Calculated properties

CH3C(CH2)CH3 on the Si-precovered (14.5 atoms nm⁻²), Si-terminated tetragonal WSi2(112) surface, 1.24 nm² of surface per periodic cell / optB88-vdW//rev-vdW-DF2 (remark: the same calculation in rev-vdW-DF2 missed its lab check on clean surfaces; the surface itself rearranges; an adsorbed state may be short-lived; the search may have missed a lower arrangement of the layer) / energy of adsorption (negative = exothermic) -2.26 eV / change in E_ads with respect to the pristine surface (positive = less strongly bound) -1.01 eV
theta-Al2O3 (space group C2/m), F on O's site next to interstitial H, charge +1, spin 1/2, on the O site with 3 Al at a mean 1.83 Å, about C1 symmetry, nucleus: O with 3 Al at 1.73 to 1.84 Å, 2.51 Å from the atom with the most spin / PBEsol on HSE06 geometries (remark: this charge is never the stable one) / Fermi contact hyperfine coupling a_iso of ¹⁷O -38.0 MHz / anisotropic ¹⁷O hyperfine coupling constant b (A∥ = a + 2b) -7.97 MHz / ¹⁷O quadrupolar coupling constant CQ 3.31 MHz / Voronoi spin population of the atom 0.050 electrons
polar orthorhombic (Pca21) HfO2 with Sr on 3.12% of the cation sites, compensating vacancies on 1.56% of the O sites and uncompensated vacancies on 1.56% of the O sites, stress-free, one quasi-random Hf31SrO62 cell / PBEsol (remark: not checked against measurements) / a-axis lattice constant 5.235 angstrom / unit-cell dimension along the b axis 5.018 angstrom / lattice constant c 5.059 angstrom
an O vacancy with added H near the interface of HfO2 on Ge(001), 0.4 Å into the amorphous HfO2 from interface 1, the upper (001) face of Ge against HfO2 / HISS (remark: one site in one model; a metastable level in HSE06; includes a wider rearrangement of the stack; the same calculation in HSE06 missed its lab check) / defect level (+3/+2) above EV of germanium 0.55 eV
cubic indium monophosphide (space group F-43m), N(P)-Si(In) associate, charge +1, C3v symmetry, atom: the defect's N, with 1 Si and 3 In as neighbours / r²SCAN / on-site IFC along the stiffest principal axis (rest of the lattice fixed) 15.6 eV/Å² / on-site force constant along the intermediate principal axis (all other atoms fixed) 6.22 eV/Å² / on-site force constant along the softest direction (all other atoms fixed) 6.20 eV/Å²
wurtzite gallium mononitride (space group P63mc), Mn(Ga)-N(i) associate, charge 0, spin 5/2, about C1 symmetry, nucleus: N with 1 N at 1.30 Å, 1 Ga at 1.85 Å and 1 Mn at 1.89 Å, part of the defect, 1.89 Å from the atom with the most spin / PBEsol on HSE06 geometries (remark: a state with opposed spins is lower; not HSE06's ground state) / ¹⁴N Fermi contact hyperfine constant 2.76 MHz / ¹⁴N anisotropic hyperfine constant b (A∥ = a + 2b) 6.04 MHz / CQ(¹⁴N) -1.36 MHz / Voronoi spin population of the atom 0.506 electrons
aqueous oxidation of the Si-Si bond of SiF3-SiH2BH3⁻ (a cluster model of boron-doped silicon) by HO2⁻, 3 extra explicit H2O, [etchant] = 1 M, multistep oxidation pathway / ωB97M-V/C-PCM//B3LYP-D4 (remark: this method missed its lab check; the change with temperature is unreliable; continuum solvation is poor at so high a charge) / base-10 logarithm of the per-bond Eyring rate in s⁻¹ at 80 °C and an etchant concentration of 1 mol L⁻¹ 6.5
SiH2Cl2 adsorbed on Si-terminated C54-TiSi2(111) precovered with 3.9 (Cp) per nm², 1.82 nm² of surface per periodic cell / rev-vdW-DF2 (remark: the layer has a lower arrangement that the search missed) / intramolecular Cl–Si bond length of the adsorbed species 2.06 angstrom / intramolecular Si–H bond length of the adsorbed species 1.48 angstrom
the aqueous cleavage of the Si-O bond of SiF3-OAl(OH)3⁻ (a cluster model of a silicate of Al) by HF with H3O⁺, 3 further explicit waters, etchant at 1 mol/L, its parts already together, associative path / PBE0-D3(BJ)/SMD//B3LYP-D4 (remark: this method missed its lab check; the change with temperature is unreliable; the metal has fewer neighbors than in many solids, so may react far more easily than its film; the metal may hold too few waters; forms with a further bridge, which can be much lower, were left out) / log10 of the Eyring rate constant per bond (s⁻¹) at 80 °C and 1 M preassociated etchant 6.9
amorphous Si3N4 surface terminated with 4.3 NH2 and 4.3 NH per nm², etch step (*N)2(*NH)SiF + HF(g) → (*N)(*NH)SiF2 + *NH (HF breaking the Si-N back bond (to *N), with a neighbouring group of the surface as the proton's relay), reacting Si: initial d(Si-F) = 1.61 Å, d(Si-N) = 1.70, 1.78, 1.82 Å, 1.82 Å bond broken, 1.16 nm² supercell / rev-vdW-DF2//r2SCAN+rVV10 (remark: not checked against measurements; one patch of a glass that a learned potential made; one site of one small amorphous model; the surface is metastable, as it has a lower form) / adsorption energy ΔE_ads of the unreacted species (more negative = more strongly bound) -0.67 eV / reaction energy from separated reactants to product at the most favorable site found -1.90 eV
h-boron nitride, V(B) center, spin state with total moment 2 μB for defect charge -1 and 1 μB for defect charge -2 / HSE06 (remark: such values missed their lab check) / E(q = -1, Req of q = -2) − E(q = -1, Req of q = -1) 1.36 eV / E(q = -2, Req of q = -1) − E(q = -2, Req of q = -2) 0.91 eV
wurtzite aluminium nitride, Au(Al) center, charge 0, spin 1, about C1 symmetry, nucleus: Al with 4 N at 1.86 to 1.89 Å, 3.25 Å from the atom with the most spin / DD-PBE0 on HSE06 geometries (remark: the isotropic part lacks core polarization) / ²⁷Al Fermi contact coupling A_iso -7.92 MHz / ²⁷Al anisotropic hyperfine constant b (A∥ = a + 2b) 0.26 MHz
4H-SiC (space group P63mc), interstitial As, 4H polytype, neutral, 1 unpaired electron, 1e20 defects/cm³, averaged over directions / PBEsol (partly with r2SCAN force constants) + T-matrix and Boltzmann transport (remark: the same calculation in r2SCAN missed its lab check; leaves out scattering by the defect's spin or reorientation; from a small supercell, whose images affect the defect strongly; rough, as a distortion around the defect is nearly unstable) / lattice contribution to thermal conductivity at 300 K including boundary scattering with Lb = 20 nm 20.6 W/m-K / lattice contribution to thermal conductivity at 300 K including boundary scattering with Lb = 100 nm 37.5 W/m-K / lattice contribution to thermal conductivity at 300 K including boundary scattering with Lb = 1000 nm 58.8 W/m-K
gaseous GaBr, name: gallium monobromide / binary-encounter-Bethe (BEB) theory on G0W0 levels//ωB97X-D3(BJ) (remark: not checked against measurements) / total electron-impact ionization cross section at 10 eV 0.0861 Å² / total electron-impact ionization cross section at 12 eV 0.934 Å² / total electron-impact ionization cross section at 15 eV 2.43 Å² / total electron-impact ionization cross section at 20 eV 4.46 Å² / total electron-impact ionization cross section at 30 eV 6.62 Å² / total electron-impact ionization cross section at 50 eV 7.95 Å²
amorphous In-Ga-Zn oxide (In:Ga:Zn = 1:3:2), In atom (bonded to 6 O; 3.99 Å from the defect) at interstitial H (charge -1; as H on metal; nearest metals Zn at 1.7 Å, Zn at 1.7 Å, Ga at 2.6 Å, Ga at 3.0 Å and Zn at 3.6 Å) / HSE06 on r2SCAN geometries (remark: such values missed their lab check, which had only other elements; a learned potential made the glass; usually not the lowest form at this charge; the sign means little, as η is near 1) / ¹¹⁵In quadrupolar coupling constant C_Q -73 MHz
α-cristobalite SiO2(101) with 4.9 single silanols per nm², band of the O-H stretch of hydrogen-bonded OH bonded to Si (one mode per cell) at the reacting site after the step Zr-O-H* + HfCl4 → Zr-O-HfCl3* + HCl (earlier: ZrCl4 binds at O-H and loses Cl as HCl, then H2O replaces the grafted group's Cl with OH, releasing HCl (three times)), 1.6 nm² cell / r2SCAN+rVV10 (remark: such values missed their lab check in r2SCAN+rVV10; the product may have lower forms) / vibrational frequency in the harmonic approximation 3546 1/cm / vibrational wavenumber in the harmonic approximation with hydrogen exchanged for deuterium 2587 1/cm